r2SCAN + Landauer transport predicts that tungsten at a Σ7 (321)[-111] symmetrical tilt grain boundary in face-centered cubic rhodium (occupying Rh lattice sites, 3.7 solutes per nm²) (remark: this method missed its lab check on pure metals' clean boundaries; the solute hardly binds there; the solute's site lies off the boundary plane; may not be converged) has a solute-induced increase in specific grain boundary resistance of 0.172 fΩ m², a Sharvin-corrected specific resistance of 0.676 fΩ m², an average reflection probability R of 61.0 % and a specific Landauer conductance (per unit area) of 0.9025 ×10¹⁵ S/m².
LDA + Landauer transport predicts that Mn solute at a symmetric Σ11 (113)/[1-10] tilt boundary in BCC Mo (occupying Mo lattice sites, 3.04 solutes per nm²) (remark: the same calculation in r2SCAN missed its lab check on pure metals' clean boundaries; the functionals differ widely on the added resistance; what a magnetic solute adds depends strongly on the functional; the functionals differ on the solute's moment; may not be converged; its magnetic state is unsure) has a solute-induced increase in specific grain boundary resistance of 0.051 fΩ m², a Sharvin-corrected specific resistance of 0.853 fΩ m², an average reflection probability R of 52.1 % and a specific Landauer conductance (per unit area) of 0.6106 ×10¹⁵ S/m².
LAK + Landauer transport gives Ag at the coherent Σ3 (112)[1-10] twin STGB of W (bcc) (occupying W lattice sites, 1.36 solutes per nm²) (remark: the same calculation in r2SCAN missed its lab check on pure metals' clean boundaries; the functionals differ widely on the added resistance; may not be converged) a solute-induced increase in specific grain boundary resistance of 0.27 fΩ m², a Sharvin-corrected specific resistance of 1.37 fΩ m², an average reflection probability R of 50.1 % and a specific Landauer conductance (per unit area) of 0.3648 ×10¹⁵ S/m².
PBEsol with spin–orbit coupling + Landauer transport predicts that tantalum at a Σ7 (321)[-111] symmetrical tilt grain boundary in face-centered cubic iridium (occupying Ir lattice sites, 1.21 solutes per nm²) (remark: the same calculation in r2SCAN missed its lab check on pure metals' clean boundaries; may not be converged) has a solute-induced increase in specific grain boundary resistance of 0.037 fΩ m², a Sharvin-corrected specific resistance of 0.780 fΩ m², an average reflection probability R of 59.9 % and a specific Landauer conductance (per unit area) of 0.7676 ×10¹⁵ S/m².
PBEsol + Landauer transport predicts that the (101) twin boundary in MnP-type NiSi with interstitial oxygen (with 0.99 solute atoms per square nanometre) (remark: the same calculation in r2SCAN missed its lab check on pure metals' clean boundaries; a lower structure may exist; may not be converged) has a solute-induced increase in specific grain boundary resistance of 0.59 fΩ m² and a Sharvin-corrected specific resistance of 2.20 fΩ m².
r2SCAN + Landauer transport predicts that W-decorated Σ27 (115)[1-10] STGB in face-centered cubic Cu (occupying Cu lattice sites, 1.0 solutes per nm²) (remark: this method missed its lab check on pure metals' clean boundaries; may depend on the cell's size; may not be converged; the boundary changed form in its last relaxation) has a solute-induced increase in specific grain boundary resistance of 0.298 fΩ m², a Sharvin-corrected specific resistance of 0.419 fΩ m², an average reflection probability R of 32.1 % and a specific Landauer conductance (per unit area) of 0.7659 ×10¹⁵ S/m².
r2SCAN + Landauer transport gives Ta substituting for Ni at the Σ9 (221)[1-10] symmetric tilt grain boundary in CsCl-type NiAl (1.35 solute atoms per nm²) (remark: this method missed its lab check on pure metals' clean boundaries; a lower structure may exist; may not be converged) a solute-induced increase in specific grain boundary resistance of 0.060 fΩ m², a Sharvin-corrected specific resistance of 1.17 fΩ m², an average reflection probability R of 55.4 % and a specific Landauer conductance (per unit area) of 0.4727 ×10¹⁵ S/m².
PBEsol + Landauer transport predicts that Ag substituting for Al at the Σ5 (310)[001] symmetric tilt grain boundary in θ-CuAl2 (with 1.1 solute atoms per square nanometre) (remark: the same calculation in r2SCAN missed its lab check on pure metals' clean boundaries; may include another fault beside the boundary; may not be converged) has a solute-induced increase in specific grain boundary resistance of 0.069 fΩ m², a Sharvin-corrected specific resistance of 0.516 fΩ m², an average reflection probability R of 33.0 % and a specific Landauer conductance (per unit area) of 0.6404 ×10¹⁵ S/m².